In on Ga's site in InGaZnO4 (space group P2/m) (Ga and Zn ordered in rows, charge 0) was studied in DFT-r2SCAN, where its mean Bader charge on 4 Zn atoms at 3.4 Å from the defect centre equals 1.32 e, its In Bader charge (one atom, 3.7 Å from the defect center) equals 1.94 e, its mean Bader charge on 4 O atoms at 4.0 Å from the defect centre equals -1.30 e and its O Bader charge (one atom, 4.1 Å from the defect center) equals -1.30 e.

Within DFT-r2SCAN, the S_O–N_O complex in wurtzite zinc oxide (charge -1) is found to have a mean Bader charge on 2 Zn atoms at 3.6 Å from the defect centre of 1.27 e, an O Bader charge (one atom, 3.6 Å from the defect center) of -1.28 e, a Zn Bader charge (one atom, 3.7 Å from the defect center) of 1.18 e, a mean Bader charge on 4 O atoms at 4.3 Å from the defect centre of -1.28 e and an O Bader charge (one atom, 4.9 Å from the defect center) of -1.28 e.